SCAN predicts that LaY2Cd3 (P-3m1, No. 164) (remark: doubtful: it includes the strain energy of another functional's geometry) has an energy of mixing from LaCd and YCd in the Pm-3m structure of 17.68 meV/atom.